{"formula": "BiAlO3", "sg": "R3m, No. 160", "case": "(11-23) face", "xc": "DFT-r2SCAN", "surface energy [J/m2]": 1.19}
{"formula": "YGe64", "sg": "P-43m, No. 215", "xc": "DFT-r2SCAN", "density [g/cm³]": 5.24, "energy above competing phases [meV/atom]": 65, "cohesive energy [eV/atom]": 3.85, "states at Fermi level [per eV per atom]": 0.26}
{"formula": "Al2SeO6", "sg": "P42/mnm", "xc": "DFT-r2SCAN", "density [g/cm³]": 4.76, "energy above competing phases [meV/atom]": 34, "cohesive energy [eV/atom]": 5.06}
{"formula": "CaHfN2", "sg": "R-3m, No. 166", "case": "without spin polarization", "xc": "DFT-r2SCAN", "formation energy [eV/atom]": -1.82}
{"formula": "Cu2GeTe2Se", "sg": "Cmc21, No. 36", "xc": "HSE06 with spin-orbit coupling where it matters, averaged at 300 K, over all directions", "mean hole mass in HSE06 [mₑ]": 0.62}
{"formula": "beta-yttrium disilicate", "case": "(110) face", "xc": "the study of adsorption in HSE06+D4 (starting from r2SCAN's structures)", "adsorption energy of OH by HSE06+D4 [eV]": 1.72}
{"formula": "Fe2Ni3", "sg": "Cmmm, No. 65", "xc": "DFT-r2SCAN", "bulk modulus [GPa]": 199}
{"formula": "tetradymite-type Sb2Te2Se", "case": "(11-20) face, slab: large", "xc": "the study of adsorption in HSE06+D4 (starting from r2SCAN+rVV10's structures)", "adsorption energy of CO by HSE06+D4 [eV]": -0.19}
{"formula": "Sc2GaAs", "sg": "Cmcm, No. 63", "case": "(101) face", "xc": "r2SCAN+rVV10", "work function [eV]": 4.06}
{"formula": "Mg2CdZn2Te5", "sg": "I-4m2, No. 119", "case": "Zn-site Cu", "xc": "r2SCAN+rVV10, against HSE06's band edges", "defect's acceptor level, above the valence-band top [eV]": 0.77, "defect's deepest level, from the nearer band edge [eV]": 0.77}
{"formula": "Fe8Co", "sg": "R-3, No. 148", "xc": "DFT-r2SCAN", "density [g/cm³]": 8.02, "energy above competing phases [meV/atom]": 5, "cohesive energy [eV/atom]": 4.73, "states at Fermi level [per eV per atom]": 0.66}
{"formula": "SrNb4O6", "sg": "P4/mmm, No. 123", "case": "S interstitial defect", "xc": "DFT-r2SCAN", "remark": "with one O atom pushed out of its site", "volume that one added S atom takes up [Å³]": 18.7}
{"formula": "MgZn3Se4", "sg": "I-42m, No. 121", "xc": "an optimally tuned hybrid (PBE-based)", "tuned share of exact exchange at short range [%]": 36.4, "spread of the Wannier function that it's tuned on [Å²]": 2.72}
{"formula": "strontium peroxide", "sg": "I4/mmm, No. 139", "xc": "a learned potential, on slabs that it relaxed and DFT didn't", "mean surface energy of the equilibrium shape, from slabs that a learned potential relaxed and DFT didn't [J/m²]": 0.53, "share of the equilibrium shape on its main form of face, from slabs that a learned potential relaxed and DFT didn't [%]": 51, "flatness of the equilibrium shape, from slabs that a learned potential relaxed and DFT didn't": 1.921, "elongation of the equilibrium shape, from slabs that a learned potential relaxed and DFT didn't": 1, "sphericity of the equilibrium shape, from slabs that a learned potential relaxed and DFT didn't": 0.77}
{"formula": "HfTi2N", "sg": "Cmmm", "case": "(041) surface", "xc": "DFT-r2SCAN", "work function [eV]": 2.83}
{"formula": "LaSnBi", "sg": "Cmcm, No. 63", "case": "(021) face", "xc": "r2SCAN+rVV10", "work function [eV]": 4.35}